{"compound": "hexagonal Na₂VCS", "space_group": "P6̄m2, #187", "method": "RPBE", "mean density of states in a window of roughly ±0.2 eV centred on EF [states/eV per atom]": 0.602, "spin polarization P close to the Fermi level [%]": 34.44, "maximum local spin moment [μB]": 1.325}
{"compound": "NiSi2", "space_group": "Fm-3m", "method": "DFT (PBE)", "mean density of states in a window of roughly ±0.2 eV centred on EF [states/eV per atom]": 0.304, "mean magnitude of the group velocity on the Fermi surface [10⁵ m/s]": 6.818, "GH [GPa]": 47.36, "E_VRH [GPa]": 128.1, "elastic stiffness constant C11 [GPa]": 181.3, "elastic stiffness constant C12 [GPa]": 127.0}
{"compound": "Mn2FeNi9", "space_group": "Cmmm", "system": "+2% biaxial strain in the (001) plane", "method": "MEAM (force field)", "cell volume per atom [Å3/atom]": 11.5}
{"compound": "trigonal NbSiC₂", "space_group": "P3m1, #156", "system": "lattice parameters set to TiSiC₂ values", "method": "DFT (PBE)", "mean density of states in a window of roughly ±0.2 eV centred on EF [states/eV per atom]": 0.198}
{"compound": "rhombohedral Rb₂TeCl₃Br₃", "space_group": "R3m, #160", "method": "DFT (PBE)", "remark": "without LO-TO splitting", "highest Γ-point phonon frequency [1/cm]": 256}
{"compound": "monoclinic Sr₄SbNbO₈", "space_group": "C2/m, #12", "method": "SevenNet-l3i5 (machine-learned potential)", "remark": "without LO-TO splitting", "highest Γ-point phonon frequency [1/cm]": 605}
{"compound": "monoclinic Sn₈SSe₅Te₂", "space_group": "Pm, #6", "method": "rev-vdW-DF2", "cell volume per atom [Å3/atom]": 28.5}
{"compound": "orthorhombic TiTaSiGe", "space_group": "Pmmm, #47", "system": "biaxially strained by +2% in the (001) plane, cell otherwise fixed", "method": "DFT (PBE)", "calculated Eg [eV]": 0.00}